First-principles data

crystal  system  functional  remark  result
the gas-phase reaction Zn(iPr)Cl → ZnHCl + propene  -  ωB97M-V//PBE0-D3(BJ)  not checked against measurements  enthalpy of activation, ΔH‡, at T = 298 K for one step 216.7 kJ mol⁻¹; one-step Gibbs energy of the transition state relative to the reactants at 298 K and 1 bar 216 kJ mol⁻¹; one-step Gibbs energy of the transition state relative to the reactants at 500 K and 1 bar 215 kJ mol⁻¹; one-step Gibbs energy of the transition state relative to the reactants at 700 K and 1 bar 214 kJ mol⁻¹
gas-phase reaction Al(iPr-amd)I2 → Al(CH3)I2 + CH3CH(CH3)NCNCH(CH3)CH3  iPr-amd: N,N'-diisopropylacetamidinate  rev-vdW-DF2//PBE0-D3(BJ)  the same calculation in ωB97M-V missed its lab check on main-group barriers; the saddle lies below the separated products; a bond opens before this saddle, over an unknown barrier  ΔH‡ at 298 K for one step 228.7 kJ mol⁻¹
gas-phase reaction BiH2(NEtMe) → BiH3 + MeN=CHMe  -  r²SCAN-D4//PBE0-D3(BJ)  not checked against measurements  enthalpy of activation, ΔH‡, at T = 298 K for one step 227.7 kJ mol⁻¹
reaction of RhCl3 with HCOOH to form Rh(HCOO)Cl2 and HCl in the gas phase  -  ωB97M-V//ωB97X-D3(BJ)  this method missed its lab check on activation energies; the saddle lies below the separated products; a ground state's spin is unsure  transition-state enthalpy relative to the separated reactants at 298 K for the triplet pathway -14.2 kJ mol⁻¹
gas-phase reaction Hf(CH3O)3Cp + SiF(OH)(OSiH3)2 → Hf(OSiF(OSiH3)2)(CH3O)2Cp + CH3OH  second reactant: a molecular model of a silanol beside a fluoride; surface modeled: silica  r²SCAN-D4//ωB97X-D3(BJ)  not checked against measurements; the saddle lies below the separated products  singlet TS enthalpy relative to isolated reactants (T = 298 K) -55.2 kJ mol⁻¹
the gas-phase reaction CH3CH2SH + SiH(OSiH3)3 → H2 + Si(OSiH3)3(SCH2CH3)  second reactant: a molecular model of a hydride; surface modeled: silica  ωB97M-V//ωB97X-D3(BJ)  not checked against measurements  singlet TS enthalpy relative to isolated reactants (T = 298 K) 186.7 kJ mol⁻¹
gas-phase silylation SiHCl3 + SiHCl3 → SiHCl2SiCl3 + HCl  -  PW6B95-D3(BJ)//ωB97X-D3(BJ)  not checked against measurements  singlet TS enthalpy relative to isolated reactants (T = 298 K) 261.8 kJ mol⁻¹
gas-phase reaction ZnMe(iPr) → ZnHMe + propene  -  CCSD(T)//PBE0-D3(BJ)  not checked against measurements  enthalpy of activation, ΔH‡, at T = 298 K for one step 191.8 kJ mol⁻¹